Calculated properties

According to HSE06 hybrid DFT, an O vacancy with extra Cl near the As-terminated In0.5Ga0.5As(001)/Al2O3 interface (depth 1.0 Å into a-Al2O3 above interface 1, the upper In0.5Ga0.5As(001) face with As termination) (remark: one site in one model; one charge is only metastable; the glass itself may hold the carrier; the defect moves or rebonds away from this site; includes a wider rearrangement of the stack; this method missed its lab check) has a (+1/-1) charge transition level above the VBM of In0.5Ga0.5As of 0.58 eV.